We ran rev-vdW-DF2 on the dissociation of adsorbed HI into adsorbed H and I on Mo(110) with 12.5 preadsorbed CO per nm² (periodic surface cell of 1.12 square nanometres) (remark: not checked against measurements) and found that its reaction energy at infinite separation of the adsorbed species is -1.29 eV.

When EtSH adsorbed on fluorinated bixbyite In2O3(111), with 10.1 F per nm² (0.56 intact molecules per nm²) is calculated with r2SCAN+rVV10 (remark: one of several forms of this termination), the slab deformation energy is 0.33 eV, the adsorbate strain energy (distortion/interaction analysis) is 0.02 eV, the interaction energy between the deformed adsorbate and the deformed surface is -1.69 eV and the nonlocal vdW term of the adsorption energy is -0.29 eV.

When an In atom (bonded to 6 O; 3.81 Å from the defect) at an O vacancy holding two H (charge 0; as two H on metals; the missing O was bonded to 2 In, 1 Ga and 1 Zn; nearest metals Zn at 1.7 Å, Ga at 2.0 Å, In at 2.8 Å, In at 2.8 Å and In at 3.2 Å) in amorphous In-Ga-Zn oxide (In:Ga:Zn = 3:2:1) is calculated with r²SCAN (remark: not checked against measurements; a learned potential made the glass; includes a lasting rearrangement of the glass; with the core hole its sign may differ), the In 1s binding energy shift in the initial-state approximation, relative to the In mean in the pristine film is -0.18 eV and the initial-state ΔBE(In 1s) vs. the same atom without the defect is -0.14 eV.

We ran r2SCAN on r2SCAN+rVV10 geometries on a C atom (bonded to H and 2 C, and to Pt of the surface) of intact adsorbed hexafluoroacetylacetone (enol) on clean Pt(111) surface (0.94 nm⁻² coverage) and found that its atoms-in-molecules (AIM) charge on C in the ground state is -0.03 e, its Bader charge on C in the core-hole state, including the charge of the hole is -1.11 e and its gain in QTAIM electron population of the adsorbate due to the core hole (exaggerates the charge transfer) is 0.85.

When SiH3Cl* → SiH3* + Cl* on Si-terminated CoSi2(111) with 3.4 EtCp nm⁻² preadsorbed (periodic surface cell of 1.49 square nanometres) is calculated with RPBE//rev-vdW-DF2 (remark: the layer rearranges into a lower form than its reference; the surface itself rearranges; the layer has a lower arrangement that the search missed; no saddle, and the path may rise further), the energy of the highest point on the proposed reaction path with respect to the isolated adsorbed products is 3.09 eV.

When a Ni dopant on a La site (Ni_La) in hexagonal lanthana [P-3m1, trigonal] (charge -1, spin 1, about C3v symmetry, nucleus: O with 5 La at 2.41 to 2.81 Å, 3.56 Å from the atom with the most spin, mean of 3 alike) is calculated with r2SCAN on HSE06 geometries, the nuclear quadrupole coupling constant of ¹⁷O is 1.22 MHz and the integrated spin magnetization in the atom's Voronoi volume is 0.004 electrons.

We ran LAK on r2SCAN geometries on an O atom (bonded to 1 In and 2 Ga; 2.58 Å from the defect) at an O vacancy holding one H (charge +1; as H on metal; the missing O was bonded to 2 In and 2 Ga; nearest metals In at 1.9 Å, Ga at 2.0 Å, In at 2.1 Å, Ga at 2.9 Å and Ga at 3.6 Å) in non-crystalline In-Ga oxide of metal composition In:Ga = 2:1 (remark: such values missed their lab check; a learned potential made the glass; includes a lasting rearrangement of the glass) and found that its C_Q(¹⁷O) is 5.08 MHz.

We ran r2SCAN+rVV10//rev-vdW-DF2 on the reaction CH3CH2OH* → CH2CH2OH* + H* on Ru(0001) precovered with 2.5 acac per nm² (1.59 nm² cell, acac: acetylacetonate) (remark: the same calculation in rev-vdW-DF2 missed its lab check on clean surfaces' barriers) and found that its activation energy (Ea) relative to the adsorbed reactant state is 0.72 eV and its transition-state energy relative to the separately adsorbed products is 0.34 eV.

We ran r2SCAN + Landauer transport on W at the Σ19 symmetric tilt GB in fcc Cu with boundary plane (331) and tilt axis [1-10] (Cu-site substitution, solute areal density 3.59 nm⁻²) (remark: this method missed its lab check on pure metals' clean boundaries; may not be converged) and found that its excess specific resistance relative to the clean boundary is 0.465 fΩ m², its AR is 0.720 fΩ m², its mean electron reflection probability is 45.5 % and its Landauer conductance divided by cross-sectional area is 0.6317 ×10¹⁵ S/m².

We ran optB86b-vdW on r2SCAN geometries on Ir diffusion by exchange with a vacancy in titanium disilicide [Fddd, orthorhombic] (initial configuration Ir on Si site plus V(Si), ground-state pair has Ir shifted to the Ti site, cell axes ordered a < b < c) (remark: not checked against measurements; the host rearranges differently round the pair and the lone vacancy) and found that its Eb(solute–vacancy), with Eb > 0 for attraction is 1.17 eV.

When Ti randomly substituted for Ta in tantalum [Im-3m, cubic] (N_defects/N_sites = 12.0/100) is calculated with PBEsol, the d_min(Ti–Ti) is 2.82 Å, the closest Ti···Ta contact is 2.80 Å and the d_min(Ta–Ta) is 2.78 Å.

When Ga diffusion by exchange with a vacancy in ruthenium aluminide [Pm-3m, cubic] (substitutional on the Al site, paired with V_Al) is calculated with r²SCAN (remark: not checked against measurements; a structure wasn't relaxed in its final electronic state; the vacancy wasn't relaxed in its final electronic state; in the lowest pair an atom of Ru has filled the Al vacancy and left its own site empty), the Eb(solute–vacancy), with Eb > 0 for attraction is 0.15 eV.

When the metal atom (of those within 4 Å) whose 1s level changes most at an O vacancy (charge +2) in amorphous In-Ga-Zn oxide (In:Ga:Zn = 4:1:1) is calculated with LAK ΔSCF on r2SCAN geometries (remark: not checked against measurements; a learned potential made the glass; some sites include a lasting rearrangement of the glass), the Zn 2p ΔBE spread (1σ over the 7 selected sites that are Zn) is 0.21 eV.

We ran B3LYP-D4/C-PCM with no outer waters on the aqueous species Cr(CH3N5)(OH)2(H2O)3⁺ (octahedral, quartet, ligand bound by 1 ring N, protonated at ring N; ligand, in any protonation state: 5-aminotetrazolate) and found that its highest normal-mode frequency (harmonic) is 3816 cm-1.

When a C atom (in C2H3O2; bonded to 3 H and C) of reacted acetic acid (split into C2H3O2 (on Hf) and H (on O)) on bare, unpassivated amorphous HfO2 (0.84 nm⁻² coverage) is calculated with HSE06 ΔSCF on r2SCAN+rVV10 geometries (remark: its lab check passed, but had no case like this; one small patch, and a learned potential made the glass; other products may be lower), the binding energy Eb of the carbon 1s level with respect to the vacuum level of the surface without adsorbates (calibrated to one measured line) is 290.59 eV.

When the aqueous cleavage of the Si-O bond of Si(OH)2-O in the ring Si(OH)2O(SiH2O)2 (a cluster model of strained SiO2) by HF with HCl (3 further explicit waters, etchant at 1 mol/L, its parts already together, associative path) is calculated with r2SCAN-D4/SMD//B3LYP-D4 (remark: this method missed its lab check), the Δ‡G at 25 °C (greatest increase from the reactants or any preceding local minimum) is 55.4 kJ mol⁻¹ and the log10 of the Eyring rate constant per bond (s⁻¹) at 25 °C and 1 M preassociated etchant is 3.1.

When a Zn atom (bonded to 4 O at 1.96 to 2.11 Å) in non-crystalline In-Zn oxide of metal composition In:Zn = 1:2 (melt-quench model no. 5, without defects) is calculated with r²SCAN (remark: such values missed their lab check; a learned potential made the glass; the sign means little, as η is near 1), the ⁶⁷Zn C_Q is 22.6 MHz and the electric field gradient asymmetry parameter is 0.94.

We ran HSE06 on interstitial O atom in the vicinity of the a-SiO2/a-InGaZnO4 interface (4.7 Å from interface 1 inside amorphous InGaZnO4, coordinated by 1 Ga + 1 In + 1 O in the +2 charge state and by 2 Ga + 2 In in the -2 state) (remark: one site in one model; the defect moves or rebonds away from this site) and found that its net spin moment of the cell at charge 0 is 0.00 μ_B, its nearest-neighbour distance of the O atom (O–Ga), q = 0 is 1.809 Å and its atomic charge of O in the intrinsic atomic orbital basis, charge state 0 is -0.95 e.

When a freestanding 0.59-nm-diameter nanowire oriented along the [100] direction of zirconium disilicide [Cmcm, orthorhombic] (wire stoichiometry Zr2Si4, 6 atoms in the 1D unit cell, temperature 300 K, axial current flow) is calculated with r²SCAN (remark: not checked against measurements; magnetic here, unlike the bulk, perhaps spuriously), the ballistic conductance is 1.56 G₀, the specific ballistic conductance Gb/A is 0.443 ×10¹⁵ S/m², the ballistic conductance per area normalized to the bulk value is 1.33, the conductivity relative to bulk at the same constant relaxation time is 1.09 and the G↑/(G↑ + G↓) in the ballistic limit (↑ = majority spin) is 35 %.

When the aqueous reaction H2O + Ti(OH)(OSiH3)3 → SiH3(OH) + Ti(OH)2(OSiH3)2 (undissociated molecules at 1 mol/L in pure water, no explicit solvent) is calculated with ωB97M-V/SMD//B3LYP-D4 (remark: checked against only a few measurements), the change in Gibbs energy on reaction at 25 °C is 12.1 kJ mol⁻¹ and the electronic reaction energy is 27.4 kJ mol⁻¹.

When the reaction Rh(hfac)(CO)2* → Rh(CF3C(O)CC(CF3)O)(CO)2* + H* on Rh(211) precovered with 5.6 CH3 per nm² (1.78 nm² cell, hfac: hexafluoroacetylacetonate) is calculated with harmonic transition-state theory on RPBE//rev-vdW-DF2 (remark: may be too fast, as any rise to the separated fragments isn't counted), the log10 of the reactive sticking coefficient at 300 °C, neglecting site blocking by the layer is -38.7.

We ran ωB97M-V//ωB97X-D3(BJ) on the gas-phase reaction Ru(dmpd)2 + Si(NH2)4 → Ru(dmpd)(NH2) + Si(NH2)3(CH(C(CH2)(CH3))2) (second reactant: a molecular model of an amino group; surface modeled: silicon nitride; dmpd: 2,4-dimethylpentadienyl) (remark: not checked against measurements) and found that its enthalpy of reaction at 298 K is 250.5 kJ mol⁻¹, its ΔGr at 1 bar and 100 °C is 222.1 kJ mol⁻¹, its ΔGr at 1 bar and 200 °C is 215.6 kJ mol⁻¹, its ΔGr at 1 bar and 300 °C is 209.4 kJ mol⁻¹ and its ΔGr at 1 bar and 400 °C is 203.3 kJ mol⁻¹.

When an O atom (bonded to 2 Ga and 2 Zn; 2.75 Å from the defect) at an O vacancy (charge +2; the missing O was bonded to 1 In and 2 Ga; nearest metals Ga at 2.2 Å, In at 2.2 Å, Ga at 2.8 Å, Zn at 3.0 Å and In at 3.1 Å) in amorphous InGaZnO_x (In/Ga/Zn molar ratio 2/3/1) is calculated with r²SCAN (remark: such values missed their lab check; a learned potential made the glass), the C_Q(¹⁷O) is -2.47 MHz and the electric field gradient asymmetry parameter is 0.50.

When the conversion of surface-bound CH3CH(CH3)OH to surface-bound CH3CH(CH2)OH and one H adatom on Ir(111) with acac preadsorbed at an areal density of 3.1 nm⁻² (1.61 nm² cell, acac: acetylacetonate) is calculated with harmonic transition-state theory on r2SCAN+rVV10//rev-vdW-DF2 (remark: the same calculation in rev-vdW-DF2 missed its lab check on clean surfaces' barriers; the layer has a lower arrangement that the search missed; the layer rearranges into a higher form than its reference, and a lower one may exist; the search may have missed a lower arrangement of the layer; may be too fast, as any rise to the separated fragments isn't counted), the lg(k_fwd/s⁻¹) at 200 °C is -1.1, the lg(k_fwd/s⁻¹) at 300 °C is 1.2, the lg(k_fwd/s⁻¹) at 400 °C is 2.8 and the log10 of the reactive sticking coefficient at 300 °C, neglecting site blocking by the layer is -10.4.

When the Mn-Sc pair (Mn_Ga–Sc_Ga) in hexagonal gallium nitride (charge 0, spin 2, about Cs symmetry, nucleus: Ga with 4 N at 1.92 to 1.95 Å, 3.22 Å from the atom with the most spin, mean of 2 alike) is calculated with HSE06 (remark: the isotropic part lacks core polarization), the A_iso(⁶⁹Ga) is 15.2 MHz and the dipolar hyperfine coupling T(⁶⁹Ga) (A∥ = A_iso + 2T) is 1.02 MHz.

When the reaction Ru(chd)(CO)* → Ru(chd)* + CO* on Ru/Si-terminated CsCl-type RuSi(110) precovered with 14.4 Si per nm² (0.97 nm² cell, chd: 1,3-cyclohexadiene) is calculated with r2SCAN+rVV10//rev-vdW-DF2 (remark: this method puts whole depositions too far uphill; the surface itself rearranges; an adsorbed state may be short-lived), the reaction energy at infinite separation of the adsorbed species is 0.25 eV.

We ran r2SCAN+rVV10 with HSE06 band edges on a Li dopant on a Zn site (Li_Zn) in MgZnSe2 [P-4m2, tetragonal] (ordered alloy) (remark: a further charge may be stable; this method missed its lab check) and found that its highest stable defect charge state is 0.00 e and its lowest stable charge state q is -1 e.

We ran rev-vdW-DF2 on SiH2Cl adsorbed on Si-terminated IrSi(011) (axes b < a < c) precovered with 8.9 Cl per nm² (1.57 nm² cell) (remark: the layer rearranges into a higher form than its reference, and a lower one may exist) and found that its net charge of the adsorbed species by Bader analysis is 0.39 e, its change in work function due to adsorption is -0.25 eV and its wavenumber of the stiffest harmonic adsorbate mode is 2243 cm-1.

When a Ga atom (with a share of the trapped electrons; neighbours O at 1.86, 1.87 and 1.89 Å; H at 1.53 Å; nearest metal Zn at 2.90 Å; 1.53 Å from the defect) at an O vacancy with one H 3.9 Å away (charge -1; as H on metal; the missing O was bonded to 3 Ga; the metals nearest to the vacant site are Ga at 1.3 Å, Ga at 1.5 Å, Zn at 1.8 Å, Zn at 3.2 Å and Zn at 3.3 Å) in non-crystalline Ga-Zn oxide of metal composition Ga:Zn = 1:1 is calculated with LAK ΔSCF on r2SCAN geometries (remark: not checked against measurements; a learned potential made the glass; metals trap two of the electrons; without the cell's charged background, about 0.2 eV higher per unit of positive charge), the EB(Ga 2p) − ⟨EB(Ga 2p, defect-free film)⟩ is -0.32 eV.

We ran r²SCAN on cleavage through a sheet of interstitial H in the (100) plane of Ga2O3 [C2/m] (β-gallia-type structure, axes b < c < a, β = 104°, 5.64 H per nm² or 1 per primitive cell of the plane, neutral cell, cut between atomic planes 1.83 Å apart, with O outermost on both sides) and found that its decohesion stress at 0.25 Å opening without atomic relaxation is 8.88 GPa, its decohesion stress at 0.34 Å opening without atomic relaxation is 9.02 GPa, its decohesion stress at 0.45 Å opening without atomic relaxation is 8.94 GPa, its decohesion stress at 0.65 Å opening without atomic relaxation is 7.70 GPa, its decohesion stress at 0.9 Å opening without atomic relaxation is 5.92 GPa and its decohesion stress at 1.4 Å opening without atomic relaxation is 3.43 GPa.

When polar orthorhombic (Pca21) HfO2 with Lu on 6.25% of the cation sites and compensating vacancies on 1.56% of the O sites ((111) film at +2% biaxial strain, one quasi-random Hf30Lu2O63 cell, uniform polarization reversal through the tetragonal structure) is calculated with r²SCAN (remark: not checked against measurements), the energy barrier for polarization reversal is 49.3 meV per formula unit, the E_reversed − E_initial (dopants fixed in place) is 9.6 meV per formula unit and the Psp (half the switching charge along c) is 42.3 μC/cm2.

When substitutional V on the Ti site in amorphous Ti42Si8N50 (averaged over sites) is calculated with PBEsol on r2SCAN geometries (remark: not checked against measurements; a learned potential made the glass; sites were chosen for an easy hop of the host's atom), the Eb(solute–V_Ti), neighbouring pair, positive for attraction is 0.10 eV.